First-principles data

Task: estimate the r²SCAN on r²SCAN+rVV10 geometries result for a surface Cl atom (bonded to Si; level with the adsorbate-free surface's top heavy atom; one of 2 alike) beside reacted GaEt3 (split into C4H10ClGa (with Cl from the slab, with no bond to the surface) and C2H5 (on Si)) on silicon (100) surface in the 2×1 reconstruction with one chlorine atom bonded to each dimer atom (coverage 0.85 per nm²) (remark: other products may be lower).
Answer: ground-state Bader charge of Cl -0.74 e, final-state partial charge on Cl from Bader analysis, including the charge of the core hole -0.02 e and spread of initial-state Cl 2p3/2 binding-energy shifts over like sites (maximum minus minimum) 0.06 eV

Q: What does r²SCAN-D4//ωB97X-D3(BJ) give for the gas-phase abstraction Ni(EtCp)2 + H → Ni(cyclo[C(CH2CH2)CHCHCHCH])(EtCp) + H2 (remark: the same calculation in ωB97M-V missed its lab check on transition metals' reaction enthalpies)?
A: The enthalpy change from reactants to products at 298 K is -59.5 kJ mol⁻¹.

Task: estimate the harmonic transition-state theory on r²SCAN+rVV10//rev-vdW-DF2 result for the surface reaction NH3_ads → NH2_ads + H_ads on single-crystal Mo(111) (remark: the same calculation in rev-vdW-DF2 missed its lab check on barriers).
Answer: base-10 logarithm of the forward reaction rate constant in s⁻¹ at 200 °C 5.0, base-10 logarithm of the forward reaction rate constant in s⁻¹ at 300 °C 6.2, base-10 logarithm of the forward reaction rate constant in s⁻¹ at 400 °C 7.1, log₁₀(k_−1/s⁻¹), reverse step, per site with θ = 1 for each reacting adsorbate, T = 300 °C -1.3 and log10 of the reactive uptake coefficient per gas-surface collision at T = 300 °C 0.0

Q: What does ωB97X-D3(BJ) give for gaseous Pd(allyl)(OH)⁻ (doublet, anion of: (allyl)(hydroxo)palladium)?
A: The ZPVE is 2.192 eV.

Q: What does r2SCAN give for a Ga atom (with a share of the trapped electrons; neighbours O at 1.88, 1.96 and 1.99 Å; nearest metal Ga at 2.41 Å; 1.9 Å from the defect) at an O vacancy holding one H (charge -1; as H on metal; the missing O was bonded to 3 Ga; nearest metals Ga at 1.7 Å, Ga at 1.9 Å, Ga at 2.3 Å, Ga at 3.4 Å and Ga at 3.6 Å) in amorphous Ga2O3 (a-Ga2O3) (remark: a learned potential made the glass; metals trap two of the electrons, and in HSE06 such forms are almost never as stable as charge +1)?
A: The ns(defect) − ns(no defect) within the same atom's sphere is 0.20.

Q: What does a collision-limit estimate on PBE0-D3(BJ) give for the gas-phase reaction GaBr3(SMe2) → GaBr3 + Me2S (remark: not checked against measurements)?
A: The upper bound on log10(k∞/s⁻¹) at 200 °C is 6.0, the upper bound on log10(k∞/s⁻¹) at 300 °C is 8.1 and the upper bound on log10(k∞/s⁻¹) at 400 °C is 9.6.

Q: What does rev-vdW-DF2 give for CH3CH2CHCH2 adsorbed on the Ru (0001) facet (remark: this method missed its lab check on binding energies)?
A: The adsorption Gibbs free energy ΔG_ads(T, p) at T = 200 °C and p = 10 Pa, harmonic approximation is -0.32 eV, the adsorption Gibbs free energy ΔG_ads(T, p) at T = 300 °C and p = 10 Pa, harmonic approximation is -0.04 eV and the adsorption Gibbs free energy ΔG_ads(T, p) at T = 400 °C and p = 10 Pa, harmonic approximation is 0.23 eV.

Task: estimate the r²SCAN+rVV10 result for the reaction HfCl4 → HfCl3* + Cl* at a full inhibitor layer of aniline (bound by aniline + OH* → C6H6N* + H2O; 4.3 per nm²), less one molecule per cell, on a-InGaZnO4 (6.9 OH/nm²) (1.16 nm² cell) (remark: not checked against measurements; one patch of a glass that a learned potential made; the slab has a lower form).
Answer: energy of the adsorbed products relative to the separated reactants -1.14 eV